Computed values

We ran ωB97M-V//ωB97X-D3(BJ) on the gas-phase protolysis Ni(CH2CHCH2)Cp + CH3CH2OH → Ni(CH3CH2O)Cp + CH3CHCH2 and found that its Eckart tunneling factor at the highest transition state (100 °C, triplet path) is 3.8, its Eckart tunneling factor at the highest transition state (200 °C, triplet path) is 2.2, its Eckart tunneling factor at the highest transition state (300 °C, triplet path) is 1.7 and its Eckart tunneling factor at the highest transition state (400 °C, triplet path) is 1.5.
When the gas-phase abstraction Nb((CH3)3CN)(N(CH3)2)3 + CH3 → Nb(CH3C(CH2)(CH3)N)(N(CH3)2)3 + CH4 is calculated with ωB97M-V//ωB97X-D3(BJ), the Eckart tunneling factor at the highest transition state (100 °C) is 14, the Eckart tunneling factor at the highest transition state (200 °C) is 4.5, the Eckart tunneling factor at the highest transition state (300 °C) is 2.7 and the Eckart tunneling factor at the highest transition state (400 °C) is 2.
When gas-phase ligand exchange between RuOF4 and BCl3 to form RuOClF3 and BCl2F is calculated with ωB97M-V//ωB97X-D3(BJ), the Eckart tunneling factor at the highest transition state (100 °C) is 1, the Eckart tunneling factor at the highest transition state (200 °C) is 1, the Eckart tunneling factor at the highest transition state (300 °C) is 1 and the Eckart tunneling factor at the highest transition state (400 °C) is 1.
We ran ωB97M-V//ωB97X-D3(BJ) on the gas-phase protolysis MnCp2 + CH3OH → Mn(CH3O)Cp + CpH and found that its Eckart tunneling factor at the highest transition state (100 °C) is 1, its Eckart tunneling factor at the highest transition state (200 °C) is 1, its Eckart tunneling factor at the highest transition state (300 °C) is 1 and its Eckart tunneling factor at the highest transition state (400 °C) is 1.
We ran ωB97M-V//ωB97X-D3(BJ) on SiH(CH3)3 + SiF2 → CH3Si(CH3)2SiHF2 (insertion, gas phase) and found that its Eckart tunneling factor at the highest transition state (100 °C) is 1.1, its Eckart tunneling factor at the highest transition state (200 °C) is 1.1, its Eckart tunneling factor at the highest transition state (300 °C) is 1.1 and its Eckart tunneling factor at the highest transition state (400 °C) is 1.
When the gas-phase silylation reaction Sn(N(CH3)2)4 + Si2H6 → Sn(N(CH3)2)3(SiH3) + SiH3N(CH3)2 is calculated with ωB97M-V//ωB97X-D3(BJ), the Eckart tunneling factor at the highest transition state (100 °C) is 1, the Eckart tunneling factor at the highest transition state (200 °C) is 1, the Eckart tunneling factor at the highest transition state (300 °C) is 1 and the Eckart tunneling factor at the highest transition state (400 °C) is 1.
We ran ωB97M-V//ωB97X-D3(BJ) on the gas-phase reaction of WBr5 with CH3CH(CH3)OH to form W(CH3CH(CH3)O)Br4 by proton transfer and HBr elimination and found that its Eckart tunneling factor at the highest transition state (100 °C) is 1, its Eckart tunneling factor at the highest transition state (200 °C) is 1, its Eckart tunneling factor at the highest transition state (300 °C) is 1 and its Eckart tunneling factor at the highest transition state (400 °C) is 1.
We ran ωB97M-V//ωB97X-D3(BJ) on the gas-phase insertion Ti(CH3)2Cp2 + SiF2 → Ti(SiF2CH3)(CH3)Cp2 and found that its Eckart tunneling factor at the highest transition state (100 °C) is 1, its Eckart tunneling factor at the highest transition state (200 °C) is 1, its Eckart tunneling factor at the highest transition state (300 °C) is 1 and its Eckart tunneling factor at the highest transition state (400 °C) is 1.
We ran ωB97M-V//ωB97X-D3(BJ) on the gas-phase oxidative addition Mo(CO)5 + HBr → MoHBr(CO)5 and found that its Eckart tunneling factor at the highest transition state (100 °C) is 1, its Eckart tunneling factor at the highest transition state (200 °C) is 1, its Eckart tunneling factor at the highest transition state (300 °C) is 1 and its Eckart tunneling factor at the highest transition state (400 °C) is 1.
We ran ωB97M-V//ωB97X-D3(BJ) on the gas-phase silylation ScBr3 + Si2Cl6 → Sc(SiCl3)Br2 + SiBrCl3 and found that its Eckart tunneling factor at the highest transition state (100 °C) is 1, its Eckart tunneling factor at the highest transition state (200 °C) is 1, its Eckart tunneling factor at the highest transition state (300 °C) is 1 and its Eckart tunneling factor at the highest transition state (400 °C) is 1.
When the gas-phase ligand scrambling SiH2Br2 + SiH4 → 2 SiH3Br is calculated with ωB97M-V//ωB97X-D3(BJ), the Eckart tunneling factor at the highest transition state (100 °C) is 1, the Eckart tunneling factor at the highest transition state (200 °C) is 1, the Eckart tunneling factor at the highest transition state (300 °C) is 1 and the Eckart tunneling factor at the highest transition state (400 °C) is 1.
We ran ωB97M-V//ωB97X-D3(BJ) on GeCl4 + GeH2 → GeH2ClGeCl3 (insertion, gas phase) and found that its Eckart tunneling factor at the highest transition state (100 °C) is 1, its Eckart tunneling factor at the highest transition state (200 °C) is 1, its Eckart tunneling factor at the highest transition state (300 °C) is 1 and its Eckart tunneling factor at the highest transition state (400 °C) is 1.
When the gas-phase reaction of In(CH3)3 with HN(CH3)2 to form In(N(CH3)2)(CH3)2 by proton transfer and CH4 elimination is calculated with ωB97M-V//ωB97X-D3(BJ), the Eckart tunneling factor at the highest transition state (100 °C) is 6.7, the Eckart tunneling factor at the highest transition state (200 °C) is 2.9, the Eckart tunneling factor at the highest transition state (300 °C) is 2 and the Eckart tunneling factor at the highest transition state (400 °C) is 1.7.
We ran ωB97M-V//ωB97X-D3(BJ) on the gas-phase protolysis Mo((CH3)3CN)2(N(CH3)2)2 + H2O2 → Mo((CH3)3CN)2(N(CH3)2)(OOH) + HN(CH3)2 and found that its Eckart tunneling factor at the highest transition state (100 °C) is 1, its Eckart tunneling factor at the highest transition state (200 °C) is 1, its Eckart tunneling factor at the highest transition state (300 °C) is 1 and its Eckart tunneling factor at the highest transition state (400 °C) is 1.
We ran ωB97M-V//ωB97X-D3(BJ) on gas-phase ligand exchange between MoH(O)2Cl and AlH3 to form MoH2(O)2 and AlH2Cl and found that its Eckart tunneling factor at the highest transition state (100 °C) is 1, its Eckart tunneling factor at the highest transition state (200 °C) is 1, its Eckart tunneling factor at the highest transition state (300 °C) is 1 and its Eckart tunneling factor at the highest transition state (400 °C) is 1.
We ran ωB97M-V//ωB97X-D3(BJ) on the gas-phase insertion Si(CH3)4 + GeH2 → CH3GeH2Si(CH3)2CH3 and found that its Eckart tunneling factor at the highest transition state (100 °C) is 1.1, its Eckart tunneling factor at the highest transition state (200 °C) is 1, its Eckart tunneling factor at the highest transition state (300 °C) is 1 and its Eckart tunneling factor at the highest transition state (400 °C) is 1.